Relaxed structures from a DFT study of an O vacancy near the interface of orthorhombic HfO2(100) on amorphous SiO2

They can include metastable forms and reference structures, such as a clean host or a free molecule. Learned potentials proposed many of the starting structures, and made any amorphous part.

A periodic cell (Hf100O347Si74, charge +2), relaxed in HSE06:
521
Lattice="11.312 11.2991 0 -11.2096 11.2991 0 0 0 25.829" pbc="T T T"
O -1.609 7.974 0.015
O -0.1 10.243 0.035
O -1.558 19.291 0.001
O 2.892 6.031 0.117
O -4.542 12.409 0.107
O -0.031 21.545 0.064
O -6.329 7.631 0.216
O 4.962 7.671 0.193
O 6.79 12.382 0.161
O 2.924 17.301 0.18
O 0.364 6.793 0.316
O -4.019 8.817 0.262
O 7.255 8.872 0.253
O -1.97 13.218 0.301
O 9.35 13.207 0.302
O 0.38 18.064 0.33
O -8.784 10.922 0.38
O 2.443 10.94 0.376
O 4.932 15.434 0.42
O -6.335 15.469 0.429
Hf 2.459 13.15 0.927
Hf -2.144 15.435 0.941
Hf 1.124 16.248 0.927
Hf -2.144 4.105 0.96
Hf 1.12 5.005 0.972
Hf -7.737 9.24 1.031
Hf 3.554 9.318 1.048
Hf -8.806 13.153 0.999
Hf 4.638 5.925 1.244
Hf -0.014 8.596 1.184
Hf -4.415 10.699 1.174
Hf 0.04 19.875 1.189
Hf 6.818 10.69 1.266
Hf 4.685 17.153 1.282
Hf -3.046 7.365 1.405
Hf -0.787 11.925 1.413
Hf -5.343 14.117 1.371
Hf 5.95 14.085 1.356
Hf -3.011 18.703 1.392
Hf 10.485 11.915 1.454
O -2.498 10.691 1.714
O 8.775 10.726 1.768
O 4.277 12.911 1.779
O -0.357 15.015 1.844
O -0.349 3.688 1.866
O -4.698 6.189 1.891
O 1.853 8.467 1.882
O -4.65 17.522 1.877
O 1.9 19.728 1.906
O -7.064 13.054 2.105
O -5.871 10.061 2.395
O 5.308 10.076 2.391
O 0.983 12.417 2.443
O -3.582 14.648 2.414
O 7.748 14.615 2.43
O 2.066 14.721 2.413
O 0.973 1.092 2.494
O 2.037 3.409 2.508
O -2.376 5.577 2.586
O 3.167 5.65 2.577
O -7.1 7.915 2.642
O -1.361 7.915 2.559
O 4.155 7.907 2.619
O -4.713 12.296 2.634
O -2.357 16.901 2.568
O -1.323 19.214 2.552
O -0.279 10.214 2.668
O 6.517 12.318 2.726
O 3.316 16.888 2.689
O -0.198 21.494 2.689
O 0.726 6.155 2.937
O -3.753 8.595 3.005
O 7.477 8.675 2.973
O -8.216 10.693 2.989
O 3.005 10.701 3.024
O 5.364 15.284 3.033
O -5.938 15.381 3.017
O 0.786 17.434 2.956
O -1.468 1.631 3.136
O -1.464 12.94 3.094
Hf -6.49 11.614 3.534
Hf 0.271 2.819 3.637
Hf -4.204 5.072 3.635
Hf 2.404 7.38 3.593
Hf 4.633 11.819 3.588
Hf 0.318 14.155 3.597
Hf -4.175 16.425 3.641
Hf 2.485 18.598 3.619
Hf -2.024 9.66 3.71
Hf 9.245 9.664 3.713
Hf 3.418 4.234 3.925
Hf 5.628 8.576 3.947
Hf -0.975 6.292 4.023
Hf -5.576 8.465 3.964
Hf -9.98 10.835 3.985
Hf 1.247 10.866 3.969
Hf -3.29 13.116 3.983
Hf 7.967 13.102 4.022
Hf 3.479 15.357 4.013
Hf -0.938 17.575 4.005
O -5.434 6.467 4.497
O 5.78 6.515 4.465
O 1.229 8.783 4.496
O -3.239 11.071 4.497
O 8.09 11.065 4.546
O 3.527 13.267 4.457
O -0.916 15.525 4.516
O -0.835 4.242 4.577
O 1.386 20.106 4.551
O -1.717 8.075 5.047
O -6.165 10.217 4.993
O 5.036 10.324 5.01
O 0.541 12.603 5.013
O -3.95 14.85 5.03
O -1.675 19.374 5.04
O 0.512 1.264 5.086
O 2.699 5.813 5.061
O 7.34 14.854 5.058
O 2.791 17.098 5.12
O 1.95 3.331 5.171
O -2.794 5.787 5.2
O -7.317 8.017 5.25
O 3.904 8.056 5.221
O -0.613 10.355 5.237
O -5.226 12.599 5.19
O 1.718 14.841 5.198
O -2.784 17.107 5.192
O 6.21 12.597 5.305
O -0.513 21.626 5.263
O -8.548 11.25 5.546
O -6.564 15.544 5.646
O 0.189 6.526 5.734
O -4.301 8.787 5.685
O 6.914 8.796 5.664
O 2.437 11.054 5.713
O -2.129 13.309 5.739
O 4.703 15.54 5.721
O 0.239 17.83 5.707
O 9.179 13.33 5.755
Hf -4.446 10.857 6.242
Hf -2.197 4.067 6.303
Hf 4.545 6.33 6.258
Hf 0.059 8.619 6.258
Hf 6.8 10.849 6.267
Hf 2.336 13.099 6.263
Hf -2.152 15.37 6.276
Hf 4.604 17.598 6.285
Hf 0.11 19.89 6.276
Hf -9.018 13.042 6.472
Hf -3.166 7.386 6.591
Hf -7.621 9.636 6.572
Hf 3.615 9.645 6.599
Hf -0.903 11.938 6.597
Hf 10.304 11.905 6.619
Hf -5.386 14.196 6.625
Hf 1.404 16.413 6.644
Hf -3.138 18.7 6.58
Hf 1.329 5.099 6.655
Hf 5.877 14.159 6.663
O -4.856 6.203 7.111
O 1.899 8.525 7.121
O -2.641 10.782 7.138
O -7.114 13.104 7.12
O -4.83 17.499 7.084
O 1.96 19.903 7.143
O -0.343 3.914 7.155
O 8.612 10.774 7.168
O 4.152 13.033 7.179
O -0.325 15.265 7.151
O 0.747 1.093 7.647
O 3.117 5.623 7.637
O -1.398 7.929 7.632
O -5.898 10.217 7.597
O 5.375 10.196 7.635
O 0.87 12.439 7.577
O -1.365 19.222 7.623
O -3.615 14.733 7.69
O 7.65 14.726 7.708
O 3.186 16.948 7.683
O -2.503 5.65 7.821
O 4.248 7.93 7.817
O -7.013 7.963 7.83
O -0.282 10.185 7.788
O -2.48 16.964 7.803
O -0.246 21.457 7.825
O -4.727 12.464 7.869
O 6.532 12.451 7.946
O 2.024 14.685 7.902
O 1.938 3.356 7.958
O 0.758 6.206 8.315
O -3.768 8.522 8.32
O 7.481 8.514 8.314
O -8.246 10.887 8.26
O 0.811 17.566 8.315
O -1.557 1.746 8.421
O 3.054 10.772 8.357
O -1.484 13.043 8.393
O -5.989 15.248 8.381
O 5.281 15.241 8.414
Hf -4.345 5.19 8.901
Hf 2.483 7.396 8.851
Hf -2.087 9.704 8.853
Hf 9.163 9.685 8.881
Hf 4.758 11.93 8.94
Hf -6.49 11.952 8.901
Hf 0.228 14.169 8.921
Hf -4.297 16.497 8.885
Hf 2.547 18.699 8.866
Hf 0.132 2.87 8.987
Hf 1.205 10.782 9.132
Hf -1.1 6.407 9.183
Hf -10.058 10.755 9.168
Hf -1.049 17.685 9.162
Hf 3.409 4.012 9.34
Hf -5.584 8.659 9.271
Hf 5.663 8.665 9.273
Hf -3.323 13.217 9.312
Hf 7.925 13.209 9.349
Hf 3.456 15.313 9.341
O 1.182 8.72 9.624
O -5.598 6.571 9.666
O 5.66 6.571 9.658
O 1.257 20.023 9.656
O -0.998 4.341 9.825
O -0.946 15.625 9.797
O -3.06 11.214 9.898
O 8.219 11.211 9.937
O -7.712 13.245 9.945
O 3.552 13.245 9.964
O 0.603 1.204 10.116
O 0.662 12.519 10.085
O 2.709 5.805 10.218
O -1.716 8.144 10.214
O -6.131 10.443 10.17
O 5.126 10.426 10.23
O 2.762 17.113 10.234
O -1.655 19.421 10.212
O -0.614 10.345 10.323
O -2.889 5.951 10.375
O -3.948 15 10.37
O 7.315 14.998 10.397
O -2.842 17.245 10.363
O -0.561 21.625 10.352
O -7.397 8.166 10.502
O 3.852 8.162 10.484
O -5.075 12.756 10.547
O 1.586 3.519 10.621
O 6.191 12.745 10.597
O 1.641 14.826 10.591
O -4.315 8.92 10.938
O 6.97 8.918 10.924
O -0.001 6.544 10.993
O -6.587 15.586 11.018
O 4.675 15.587 11.034
O 0.04 17.827 10.993
O -2.148 2.199 11.13
O -8.995 10.808 11.085
O 2.23 10.81 11.088
O -2.118 13.493 11.105
Hf 4.426 6.384 11.406
Hf 0.114 8.64 11.416
Hf 4.483 17.677 11.42
Hf 0.157 19.915 11.431
Hf -2.272 4.26 11.493
Hf -9.053 12.847 11.497
Hf 2.203 12.844 11.491
Hf -2.214 15.556 11.464
Hf -4.572 10.931 11.611
Hf 6.699 10.919 11.645
Hf -1.263 11.712 11.651
Hf 10.004 11.706 11.673
Hf 1.217 5.251 11.845
Hf -3.071 7.54 11.825
Hf 1.275 16.548 11.835
Hf -3.018 18.828 11.819
O -4.914 6.34 12.135
O 6.344 6.339 12.122
Hf -5.328 14.345 12.078
Hf 5.928 14.335 12.098
O 1.81 8.212 12.259
Hf -7.937 9.454 12.304
Hf 3.328 9.476 12.285
O 1.856 19.491 12.271
O -0.457 3.973 12.505
O -2.843 11.044 12.523
O -0.404 15.272 12.477
O 0.287 1.476 12.606
O 8.43 11.045 12.558
O 0.325 12.777 12.587
O 2.998 5.791 12.798
O 3.055 17.082 12.809
O -1.399 8.155 12.854
O -0.317 10.285 12.899
O -7.755 12.303 12.93
O 3.513 12.281 12.914
O -2.463 17.082 12.945
O -1.356 19.456 12.866
O -0.249 21.576 12.913
O -2.516 5.791 12.96
O 5.164 10.347 13.046
O -6.107 10.36 13.023
O -6.668 7.72 13.134
O 4.59 7.721 13.118
O -5.141 12.558 13.062
O 6.124 12.553 13.097
O 1.888 3.276 13.249
O 1.939 14.563 13.229
O -3.762 15.089 13.182
O 7.5 15.092 13.197
Si 0.279 2.865 13.411
Si 0.324 14.167 13.389
Si -5.189 7.203 13.55
Si 6.068 7.202 13.537
O -4.002 8.244 13.52
O 7.256 8.242 13.509
O -6.681 14.709 13.546
O 4.572 14.698 13.557
Si -6.433 11.811 13.739
Si 4.826 11.799 13.749
O 0.802 5.833 13.758
O 0.848 17.121 13.75
Si -0.955 9.252 13.993
Si -0.897 20.549 14.005
Si -3.47 5.14 14.126
O 2.71 9.845 14.146
Si -3.421 16.437 14.111
O -8.551 9.832 14.161
Si 2.281 6.109 14.297
Si 2.324 17.394 14.3
Si 3.163 3.498 14.363
Si 3.2 14.784 14.362
O -4.81 5.985 14.59
O -4.763 17.281 14.574
O 0.32 8.7 14.795
O -0.224 13.985 14.842
O 0.372 19.983 14.806
O -0.269 2.664 14.863
O 2.901 4.878 15.147
O -2.087 9.588 15.093
O 9.193 9.603 15.111
O 2.551 7.427 15.16
Si 1.887 8.909 15.155
O 2.928 16.156 15.152
O 2.6 18.707 15.166
Si 1.939 20.19 15.168
O -6.449 11.975 15.362
O 4.797 11.96 15.371
O -8.354 13.638 15.45
O 2.888 13.616 15.438
O -2.539 16.283 15.445
O -2.579 4.979 15.454
O 0.428 11.6 15.94
O -10.82 11.587 15.99
Si -0.24 1.751 16.197
Si -0.182 13.068 16.171
Si -7.112 13.119 16.341
Si 4.131 13.108 16.337
O -1.773 7.346 16.412
O -1.726 18.65 16.41
O -6.169 14.444 16.504
O 5.065 14.442 16.491
Si -2.077 8.933 16.593
O 9.521 12.847 16.593
O -1.73 12.869 16.575
Si -2.008 20.239 16.606
Si -1.876 5.764 16.698
O 1.806 9.521 16.669
Si -1.829 17.067 16.687
O 1.871 20.795 16.683
O -0.483 5.01 17.038
O -0.434 16.313 17.01
Si 0.569 10.465 17.112
Si 0.648 21.744 17.152
O 0.541 2.622 17.308
O 0.609 13.939 17.276
O -3.739 14.374 17.285
O 7.503 14.373 17.257
O -3.498 9.137 17.393
O 7.78 9.159 17.395
O -0.837 9.664 17.354
O -0.762 20.946 17.385
Si -5.195 14.882 17.718
Si 6.048 14.885 17.697
O 3.713 12.674 17.844
Si -2.54 13.471 17.829
Si 8.692 13.47 17.827
O -7.535 12.689 17.852
Si -0.227 3.804 18.104
O -2.667 5.568 18.073
Si -0.159 15.116 18.079
O -5.143 16.455 18.116
O 6.109 16.458 18.098
O -2.608 16.865 18.069
O -10.305 11.248 18.512
O 0.879 11.306 18.462
O -1.588 3.102 18.667
O -3.161 12.249 18.664
O 8.046 12.27 18.676
O -1.503 14.399 18.666
Si -4.21 8.9 18.858
Si 7.077 8.918 18.862
Si -3.965 5.801 18.963
O -5.669 14.054 19.02
O 5.572 14.065 19
Si -3.9 17.109 18.965
O -5.823 9.046 19.148
O 7.286 7.379 19.247
O 5.468 9.087 19.154
O 0.658 4.296 19.334
O -3.986 7.368 19.263
Si -6.965 13.146 19.32
Si 4.279 13.154 19.305
O 0.723 15.641 19.296
O 1.312 6.851 19.667
O 1.298 18.218 19.676
O -3.495 9.929 19.879
O 7.823 9.926 19.883
Si 0.336 10.902 19.927
O 0.57 9.324 19.987
O 10.066 11.314 20.003
Si -2.783 11.368 19.955
Si 8.483 11.391 19.952
Si 0.398 22.252 19.978
O -1.212 11.202 20.065
O -6.509 11.834 20.118
O 4.756 11.866 20.127
O 0.568 20.678 20.169
O 3.308 13.968 20.337
Si 1.209 16.742 20.335
O -3.829 5.052 20.38
Si 1.151 5.401 20.366
O -8.194 8.734 20.387
O 3.091 8.702 20.382
O -7.905 13.948 20.392
O -3.756 16.374 20.389
Si 1.559 8.202 20.525
Si -6.587 8.777 20.572
Si 4.694 8.796 20.569
Si 1.592 19.531 20.58
O 2.685 16.415 20.871
O 2.59 5.049 20.975
O 1.066 11.709 21.101
O -10.214 11.804 21.149
O -3.227 12.19 21.247
O 5.117 15.624 21.192
O -6.14 15.685 21.183
O -6.103 7.421 21.319
O 5.218 7.45 21.305
O 8.04 12.169 21.27
Si 3.579 3.888 21.435
Si 3.594 15.203 21.378
O 0.149 5.525 21.637
O 0.242 16.799 21.64
O -6.188 9.9 21.675
O 5.05 9.923 21.68
Si -6.514 11.468 21.695
Si 4.738 11.493 21.702
Si -4.634 15.934 21.663
Si 6.619 15.902 21.661
O 1.048 7.943 22.047
O 1.171 19.195 22.112
O -4.001 14.572 22.231
O 7.281 14.559 22.238
O -7.929 11.713 22.381
O 3.319 11.762 22.365
Si -3.974 12.979 22.394
Si 7.295 12.967 22.414
Si 1.741 11.952 22.526
O -5.459 12.364 22.525
O 5.804 12.367 22.543
Si -9.493 11.971 22.566
O -4.784 5.755 22.801
Si 0.44 6.628 22.789
Si 5.481 7.042 22.847
O -4.709 17.081 22.809
Si 0.511 17.885 22.812
Si -5.815 7.002 22.854
O 3.447 3.646 23.047
O 3.374 14.974 22.975
O 1.414 13.419 23.128
O 1.474 2.127 23.232
O 4.095 6.729 23.605
O 1.238 10.877 23.644
O 4.125 17.974 23.635
O -0.905 6.76 23.67
O -5.097 8.192 23.717
O 6.193 8.239 23.706
O -10.024 10.894 23.671
O -0.851 18.056 23.657
O 1.615 6.238 23.814
O -3.123 12.737 23.758
O 8.152 12.717 23.772
O 1.648 17.458 23.868
Si 2.536 14.146 24.084
Si 2.606 2.85 24.179
Si 2.826 6.977 24.604
Si 2.863 18.212 24.641
O 3.351 13.055 24.933
O 2.668 8.496 25.136
O -7.784 13.081 25.07
O 2.683 19.743 25.148
Si -5.387 8.649 25.214
Si 5.89 8.708 25.198
Si 1.142 11.082 25.221
Si -3.327 13.255 25.241
Si -1.069 17.741 25.242
Si -1.093 6.434 25.255
Si -10.101 11.081 25.252
Si 7.979 13.226 25.262
O 1.924 3.57 25.539
O -0.582 4.795 25.536
O 1.905 14.875 25.455
O -0.593 16.087 25.498
O -6.052 10.077 25.606
O 5.214 10.123 25.608
O -3.811 14.747 25.623
O 7.495 14.721 25.638
O 0.629 12.544 25.75
O 0.622 1.246 25.803
O -2.628 5.873 25.817
O -2.613 17.209 25.8
